First-principles data

1. (100) silicon with a 2×1 dimer reconstruction and every dimer atom singly Cl-terminated, etch step (*Ge)(*Si)SiCl2 + HCl(g) → (*Ge)SiCl3 + *SiH (HCl breaking the Si-Si back bond; once the site has reacted with 1 Cl2; Ge in place of one of the site's Si neighbours), 1.18 nm² slab model: r²SCAN+rVV10 (remark: includes the strain of a crowded layer) ZPE(adsorbed reactant state) − ZPE(separated reactants) 0.02 eV, ZPE(product) − ZPE(separated reactants) 0.08 eV